DFT results

Q: What does PBEsol give for Hf3ZrN4 (Pmm2) (on the lattice of Hf3TiN4)?
A: The DOS near E_F (about ±0.2 eV) is 0.249 states/eV per atom.

Task: estimate the SevenNet-l3i5 (machine-learned potential) result for Au2Ni2SnSb (I4mm).
Answer: arithmetic mean of the Voigt and Reuss shear moduli 28.01 GPa, isotropic Young's modulus in the Voigt–Reuss–Hill (VRH) scheme 77.61 GPa, elastic stiffness coefficient c11 145.3 GPa, elastic stiffness coefficient c12 83.25 GPa, elastic stiffness coefficient c13 95.66 GPa and elastic stiffness coefficient c33 190.2 GPa

Task: estimate the r2SCAN result for Cs4AuCl3 (Pm-3m).
Answer: reciprocal of the direction-averaged inverse hole effective mass 0.580 m_e and maximum zone-centre phonon frequency ω_max of the modelled cell 99.33 cm^-1

Q: What does PET-MAD-S 1.6 (machine-learned potential) give for GaAl2BAs4 (P3m1)?
A: The cell volume per atom is 20.6 Å³/atom.

Task: estimate the PET-MAD-S 1.6+D3(BJ) (machine-learned potential) result for CdZn2SSe2 (Imm2).
Answer: cell volume per atom 23.1 Å³/atom

Q: What does HISS give for VMoF6 (R-3) (+0.75% uniaxial strain along [11-20])?
A: The computed energy gap is 3.78 eV.

Q: What does LDA give for Hf2Nb2CN3 (P4/mmm)?
A: The computed energy gap is 0.00 eV.

Task: estimate the HSE03+SOC result for MoW3N4 (Amm2).
Answer: DOS near E_F (about ±0.2 eV) 0.454 states/eV per atom

Task: estimate the PBEsol result for Mg2InAl3O8 (R-3m).
Answer: elastic stiffness coefficient c33 358.0 GPa, elastic stiffness coefficient c44 73.74 GPa, ν_VRH 0.285, polycrystalline longitudinal elastic wave velocity v_l 8.202 km/s, v_t (polycrystal) 4.498 km/s and elastic Debye temperature θ_D 685.4 K

Task: estimate the PET-OMat-S (machine-learned potential) result for Ge3C (R3m).
Answer: bulk modulus 82 GPa

Task: estimate the r2SCAN result for Al5NP4 (I-4).
Answer: reciprocal of the direction-averaged inverse hole effective mass 0.852 m_e

Task: estimate the SOGGA result for PbHgSTe (Pmm2) (remark: without LO-TO splitting).
Answer: highest Γ-point phonon frequency 225 cm^-1